First-principles data

Crystal & Space group & System & Method & Remark & Result \\
\hline
Cr2TiNbN4 & P2/m, no. 10 & spins up-up-down & WC & - & total magnetic moment per atom 0.15 μB per atom \\
Mg3CdTi4N8 & P1, no. 1 & - & DFT (PBEsol) & - & volume per atom 12.6 Å³/atom \\
Ni8CuAg & P4/m, no. 83 & - & DFT (PBEsol) & - & volume per atom 11.1 Å³/atom \\
Ni2Co3RuSi4 & C2/m, no. 12 & - & OFR2 & doubtful: it includes the strain energy of another functional's geometry & ΔEf -0.42 eV per atom \\
KTlAu2I4 & I222, no. 23 & - & DFT (r2SCAN) & doubtful & CBM effective mass 1.01 m_0 \\
RuAu3Al4 & P4/mmm & - & optPBE-vdW & - & density of states N(E) averaged over approximately EF ± 0.2 eV 0.422 states/eV per atom \\
Hf3Zr3Ru4Ir2 & P4/mmm, no. 123 & - & r2SCAN+rVV10 & - & density of states N(E) averaged over approximately EF ± 0.4 eV 0.529 states/eV per atom \\
Pb4Si7C & Pm, no. 6 & - & DFT (r2SCAN) & - & average Pb-site bond length (4 nearest neighbors) 2.937 angstrom \\
yttrium disulfide & P21/c, no. 14 & - & r2SCAN-L & - & volume per atom 20.0 Å³/atom \\
Ta2WVS8 & Imm2, no. 44 & - & r2SCAN+D3(BJ) & - & ΔEf -1.12 eV per atom \\
Sr2TeSe2 & I4/mmm, no. 139 & at 2 GPa & LAK & - & harmonic mean of the directional hole effective masses 0.580 m_0 \\
W3Au & Pm-3n, no. 223 & - & hybrid DFT (HSE06) & - & calculated Eg 0.00 eV \\
Al2GaP2As & I4mm, no. 107 & - & DFT (PBEsol) & - & volume per atom 16.9 Å³/atom \\
ScMnF5 & C2/c, no. 15 & - & DFT (r2SCAN) & - & volume per atom 14.1 Å³/atom \\
KLuO2 & P63/mmc, no. 194 & at 10 GPa & WC & - & calculated minimum direct band gap 4.089 eV \\
TaPt2Cu & P4/mmm, no. 123 & - & hybrid DFT (HSE06) & doubtful: it includes the strain energy of another functional's geometry & ΔEf -0.59 eV per atom \\